First-principles data

When Cu substituting for Mn in Sc2MnGe2 (space group P4/mbm) (1 in 6) is calculated with DFT-r2SCAN (remark: not the ground state), the lattice constant a is 6.700 Å, the cell parameter along the c axis is 4.039 Å, the mean dopant-site bond length (CN = 4) is 2.625 Å and the lattice volume change on a per-atom basis is -0.672 %.
We ran DFT-r2SCAN on the neutral V_P defect (next to 3 Al and 1 In) in Al₅InP₆ (space group C222) (24-atom cell) and found that its mean radial shift ⟨Δr⟩ of the defect's first neighbours (negative if inward) is -0.137 Å and its greatest distance moved by any host atom is 0.733 Å.
When TiMn2Sb (space group Fm-3m) is calculated with DFT-r2SCAN (remark: doubtful), the electronic DOS in a window of about ±0.4 eV centered on the Fermi energy is 0.382 states/eV per atom, the spin polarisation near the Fermi level is -34.52 % and the largest local spin magnetic moment μ_spin is 3.458 μB.
We ran B1WC on the neutral V_Se defect in Pb₄SSeTe₂ (space group R3̄m) (32-atom cell) and found that its calculated largest gap near EF is 0.408 eV and its calculated energy of the lowest unoccupied state relative to the highest occupied state is 0.408 eV.
When Zr₆N₅ (space group C2/m) is calculated with PET-MAD-S 1.6 (machine-learned potential), the compression modulus is 205 GPa.
When Pd2NiSb6 (space group P-31m) is calculated with MACE-MPA-0 (machine-learned potential), the average volume per atom is 24 A^3/atom.
When the neutral V_Nb defect (site 2 of 2) in NbTaP₂ (space group C2) (36-atom cell, from the pure elements) is calculated with DFT-r2SCAN (remark: doubtful), the energy of formation is 4.7 eV.
When the Zr_Hf defect in SnCuHf (space group P4/nmm) (1 in 8) is calculated with DFT-PBEsol, the lattice constant a is 3.976 Å, the cell parameter along the c axis is 6.921 Å, the mean dopant-site bond length (CN = 9) is 2.995 Å and the lattice volume change on a per-atom basis is 0.290 %.
When the neutral Hᵢ defect in AgMgF₄ (space group P2₁/c) (24-atom cell) is calculated with DFT-r2SCAN, the electronic DOS in a window of about ±0.4 eV centered on the Fermi energy is 0.283 states/eV per atom.
When the neutral V_As defect (site 1 of 3) in AlGa₅P₃As₃ (space group P3m1) (36-atom cell, from the pure elements) is calculated with DFT-r2SCAN (remark: doubtful), the energy of formation is 3.7 eV.
We ran PBEsol+DMFT on Mn2IrRh2PtGa2 (space group P-4m2) and found that its largest screened d-shell local moment in the paramagnetic phase is 3.871 μB and its highest instantaneous on-site magnetic moment of the d electrons is 3.987 μB.
We ran DFT-PBEsol on the Hf_Ti defect (next to 1 Ru) in RuTaTi₄ (space group C2/m) (1 in 24) and found that its electronic DOS in a window of about ±0.4 eV centered on the Fermi energy is 1.191 states/eV per atom.
We ran DFT-r2SCAN on Cs2AuBr7 (space group I4/mmm) and found that its average volume per atom is 38 A^3/atom.
When Sn₂Ag₃Au₄(1 1 0) surface (space group C2/m) (7.7 Å film) is calculated with DFT-HSE06, the calculated band gap Eg is 0.0 eV.
We ran DFT-PBEsol on the Pt_Ni defect (5-fold site) in Ni₃CuSr₂Sb₄ (space group C222) (1 in 9) and found that its lattice constant a is 6.343 Å, its cell length b is 6.355 Å, its cell parameter along the c axis is 10.26 Å, its mean dopant-site bond length (CN = 5) is 2.681 Å and its lattice volume change on a per-atom basis is 1.357 %.
When SnAlLiSe₄ (space group Imma) is calculated with DFT-PBEsol, the median optical transition energy is 4.404 eV.